{"formula": "Al(CH3CH(CH2)CH3)3* → Al(CH3CH(CH2)CH3)2* + CH3CH(CH2)CH3* step on NiAl(110) with mixed Al/Ni termination and a preadsorbed Cl layer of 6.1 atoms nm⁻²", "case": "simulation cell of 1.64 nm² in the surface plane", "xc": "harmonic transition-state theory on RPBE//rev-vdW-DF2", "remark": "the saddle has no imaginary mode on a rigid slab; the layer rearranges into a higher form than its reference, and a lower one may exist; the search may have missed a lower arrangement of the layer; the saddle is mainly another motion than the bond's breaking; may be too fast, as any rise to the separated fragments isn't counted", "log10 of the reaction probability per collision from the gas (300 °C, if the layer doesn't block it)": -23.6}
{"formula": "α-cristobalite SiO2(101) with 4.9 single silanols per nm²", "case": "band of the rock of CH2 bonded to C and N (mixed with the rock of CH2 bonded to two C; the highest in wavenumber of 4 such; one mode per cell) at the reacting site after the step O-H* + SiMe3(NC4H8) → O-SiMe2(NC4H8)* + CH4, 1.6 nm² cell", "xc": "rev-vdW-DF2", "remark": "not checked against measurements; the product may have lower forms", "infrared intensity (per cell, field normal to the surface) [km/mol]": 19}